First-principles data

formula; symmetry; system; theory; remark; result
TiMo₄Cr₃N₈; P3m1; at 4 GPa; LAK; -; density of states within about 0.4 eV of the Fermi energy 0.521 states/eV per atom
Ta₂W₂Se₅Te₃; P3m1; -; DFT (PBEsol); -; density of states within about 0.4 eV of the Fermi energy 0.391 states/eV per atom
Te₃MoO₁₂; Pmm2; -; DFT (PBEsol); -; density of states within about 0.4 eV of the Fermi energy 0.150 states/eV per atom
perovskite SrVO₃; -; spins ferromagnetic; DFT (PBE); -; "density of states within about 0.4 eV of the Fermi energy 0.343 states/eV per atom; spin polarisation of the electronic states near the Fermi level 16.67 %"
TiIrO₄; P2₁/c; -1% uniaxial strain along [001]; DFT (PBE); -; "density of states within about 0.4 eV of the Fermi energy 0.387 states/eV per atom; E_strain 0.583 meV atom⁻¹; uniaxial stress (tension positive) -1.750 GPa"
PtNiSi2; Pm; -; DFT (PBEsol); -; density of states within about 0.4 eV of the Fermi energy 0.287 states/eV per atom
LaAl₃C₃; P6₃/mmc; -1.2% biaxial strain in the (0001) plane; DFT (PBEsol); -; "density of states within about 0.4 eV of the Fermi energy 0.198 states/eV per atom; E_strain 4.219 meV atom⁻¹; average in-plane stress (tensile positive) -4.227 GPa"
lacunar spinel Mo₄AlS₈; F4̄3m; -; r2SCAN meta-GGA; -; "density of states within about 0.4 eV of the Fermi energy 0.439 states/eV per atom; spin polarisation of the electronic states near the Fermi level -29.12 %; maximum atom-resolved spin moment 0.225 Bohr magnetons"
In₄Al₂P₃N₃; Cm; -; r2SCAN meta-GGA; -; density of states within about 0.4 eV of the Fermi energy 0.043 states/eV per atom
Mo₄CP₂; P6̄2m; -; BLYP; -; density of states within about 0.4 eV of the Fermi energy 0.633 states/eV per atom
TaSiC₂; P3m1; +1.5% biaxial strain in the (0001) plane; DFT-LDA; doubtful; density of states within about 0.4 eV of the Fermi energy 0.179 states/eV per atom
Co₃NiSi₈; Cmmm; -; PW91; -; density of states within about 0.4 eV of the Fermi energy 0.258 states/eV per atom
BaSr₂Nb₃O₉; P4/mmm; -; r2SCAN meta-GGA; doubtful; density of states within about 0.4 eV of the Fermi energy 0.241 states/eV per atom
VW₄Ge₃Si₇; Cm; -; DFT (PBEsol); -; density of states within about 0.4 eV of the Fermi energy 0.247 states/eV per atom
Zr₂Fe₃Ge; P6₃/mmc; -; AM05; -; "density of states within about 0.4 eV of the Fermi energy 0.681 states/eV per atom; spin polarisation of the electronic states near the Fermi level -8.20 %; maximum atom-resolved spin moment 1.650 Bohr magnetons"
AuO₂; Fd3̄m; -; DFT-LDA; doubtful; density of states within about 0.4 eV of the Fermi energy 0.917 states/eV per atom
Ag₇Cu₅Sn₃Sb; Pmm2; +3.38% shear strain between [001] and [010]; DFT (PBE); -; "density of states within about 0.4 eV of the Fermi energy 0.268 states/eV per atom; E_strain 0.761 meV atom⁻¹; shear stress 0.464 GPa"
Na2LiNi3O6; P-1; -1.5% biaxial strain in the (010) plane; RPBE; -; "density of states within about 0.4 eV of the Fermi energy 0.321 states/eV per atom; spin polarisation of the electronic states near the Fermi level 86.42 %; maximum atom-resolved spin moment 0.774 Bohr magnetons"
Mg5Co9As7; P-6; on the lattice of Mg5Co9P7; RPBE; -; density of states within about 0.4 eV of the Fermi energy 0.627 states/eV per atom
Zr₁₀AlGaPb₆; P3̄1m; -; DFT (PBEsol); -; density of states within about 0.4 eV of the Fermi energy 0.613 states/eV per atom
W2Mn3Si; P63/mmc; -; DFT (PBEsol); -; "density of states within about 0.4 eV of the Fermi energy 1.076 states/eV per atom; spin polarisation of the electronic states near the Fermi level 31.48 %; maximum atom-resolved spin moment 1.219 Bohr magnetons"
ZrNbCN; P4mm; +3% uniaxial strain along [001], other dimensions held; DFT (PBE); -; "density of states within about 0.4 eV of the Fermi energy 0.396 states/eV per atom; uniaxial stress (tension positive) 13.59 GPa"
Ti₂TaNbO₈; Pnc2; -; DFT-LDA; doubtful; density of states within about 0.4 eV of the Fermi energy 0.560 states/eV per atom
TiMn₄Al₈; I4/mmm; -; DFT (PBE); -; density of states within about 0.4 eV of the Fermi energy 0.733 states/eV per atom
W₂MoVS₈; Pmm2; +2% uniaxial strain along [001]; GFN1-xTB (tight binding); -; "density of states within about 0.4 eV of the Fermi energy 0.442 states/eV per atom; E_strain 3.071 meV atom⁻¹; uniaxial stress (tension positive) 2.860 GPa"
Fe₂CoNi; P4mm; +3% uniaxial strain along [110]; DFT (PBEsol); -; "density of states within about 0.4 eV of the Fermi energy 1.035 states/eV per atom; spin polarisation of the electronic states near the Fermi level -63.94 %; maximum atom-resolved spin moment 2.714 Bohr magnetons; E_strain 7.522 meV atom⁻¹; uniaxial stress (tension positive) 7.934 GPa"
Pd₅Al₃; Pbam; -3% biaxial strain in the (010) plane; DFT (PBEsol); -; "density of states within about 0.4 eV of the Fermi energy 0.286 states/eV per atom; E_strain 25.58 meV atom⁻¹; average in-plane stress (tensile positive) -9.880 GPa"
WMoAl₁₀; P312; +2.25% shear strain between [11-20] and [1-100]; PBE+rVV10L; -; density of states within about 0.4 eV of the Fermi energy 0.184 states/eV per atom
ZnSn₅O₆; Pm; at 2.5 GPa; revTPSS; -; density of states within about 0.4 eV of the Fermi energy 0.088 states/eV per atom
VSeS; P-6m2; on the lattice of MoSeS; DFT (PBE); -; "density of states within about 0.4 eV of the Fermi energy 0.431 states/eV per atom; spin polarisation of the electronic states near the Fermi level -12.59 %; maximum atom-resolved spin moment 1.099 Bohr magnetons"
yavapaiite-type BaMoP₂O₈; -; +2% biaxial strain in the (001) plane, other dimensions held; DFT (PBEsol); doubtful; "density of states within about 0.4 eV of the Fermi energy 0.237 states/eV per atom; spin polarisation of the electronic states near the Fermi level 99.05 %"
RuCoNiAl6; P-3m1; +1% biaxial strain in the (0001) plane; DFT (PBEsol); -; "density of states within about 0.4 eV of the Fermi energy 0.518 states/eV per atom; E_strain 1.687 meV atom⁻¹; average in-plane stress (tensile positive) 1.759 GPa"